With r2SCAN+U, we obtain for Zn2CoTeO6 in C2/c, #15 a one-dimensional rms displacement of Zn atoms at 298 K of 0.080 Å, a one-dimensional rms displacement of Co atoms at 298 K of 0.077 Å, a one-dimensional rms displacement of Te atoms at 298 K of 0.059 Å and a one-dimensional rms displacement of O atoms at 298 K of 0.081 Å. Calculations on Au3SnP7 in P2_1/m, #11 with r²SCAN yield a one-dimensional rms displacement of Au atoms at 298 K of 0.100 Å, a one-dimensional rms displacement of Sn atoms at 298 K of 0.084 Å and a one-dimensional rms displacement of P atoms at 298 K of 0.078 Å. With r²SCAN, we obtain for fergusonite samarium orthoniobate a one-dimensional rms displacement of Sm atoms at 298 K of 0.066 Å, a one-dimensional rms displacement of Nb atoms at 298 K of 0.066 Å and a one-dimensional rms displacement of O atoms at 298 K of 0.086 Å. Calculations on ordered In0.5Al0.5As in R3m, #160 with r2SCAN+rVV10 yield a one-dimensional rms displacement of In atoms at 298 K of 0.107 Å, a one-dimensional rms displacement of Al atoms at 298 K of 0.097 Å and a one-dimensional rms displacement of As atoms at 298 K of 0.095 Å. With r2SCAN+rVV10, we obtain for NpBr3 (neptunium(III) bromide) in P6_3/m, #176 a one-dimensional rms displacement of Np atoms at 298 K of 0.102 Å and a one-dimensional rms displacement of Br atoms at 298 K of 0.110 Å. Calculations on YAsP4 in P2_1/m, #11 with r²SCAN yield a one-dimensional rms displacement of Y atoms at 298 K of 0.081 Å, a one-dimensional rms displacement of As atoms at 298 K of 0.086 Å and a one-dimensional rms displacement of P atoms at 298 K of 0.084 Å. Calculations on defect chalcopyrite HgAl2Se4 with r²SCAN yield a one-dimensional rms displacement of Hg atoms at 298 K of 0.143 Å, a one-dimensional rms displacement of Al atoms at 298 K of 0.105 Å and a one-dimensional rms displacement of Se atoms at 298 K of 0.108 Å. Calculations on MnPS3 (manganese thiophosphate) in R-3, #148 with r2SCAN+rVV10 yield a one-dimensional rms displacement of Mn atoms at 298 K of 0.123 Å, a one-dimensional rms displacement of P atoms at 298 K of 0.095 Å and a one-dimensional rms displacement of S atoms at 298 K of 0.108 Å. With r²SCAN, we obtain for Mn4RhS8 in C2/m, #12 a one-dimensional rms displacement of Mn atoms at 298 K of 0.087 Å, a one-dimensional rms displacement of Rh atoms at 298 K of 0.075 Å and a one-dimensional rms displacement of S atoms at 298 K of 0.086 Å. Calculations on SrHf(BO3)2 in R-3, #148 with r²SCAN yield a one-dimensional rms displacement of Sr atoms at 298 K of 0.093 Å, a one-dimensional rms displacement of Hf atoms at 298 K of 0.068 Å, a one-dimensional rms displacement of B atoms at 298 K of 0.078 Å and a one-dimensional rms displacement of O atoms at 298 K of 0.095 Å. With r²SCAN, we obtain for Sr2Bi2Ti2OF2 in I4/mmm, #139 a one-dimensional rms displacement of Sr atoms at 298 K of 0.098 Å, a one-dimensional rms displacement of Bi atoms at 298 K of 0.085 Å, a one-dimensional rms displacement of Ti atoms at 298 K of 0.085 Å, a one-dimensional rms displacement of O atoms at 298 K of 0.086 Å and a one-dimensional rms displacement of F atoms at 298 K of 0.104 Å. With r²SCAN, we obtain for Tl2Zr3OF12 in R-3m, #166 a one-dimensional rms displacement of Tl atoms at 298 K of 0.162 Å, a one-dimensional rms displacement of Zr atoms at 298 K of 0.072 Å, a one-dimensional rms displacement of O atoms at 298 K of 0.084 Å and a one-dimensional rms displacement of F atoms at 298 K of 0.109 Å.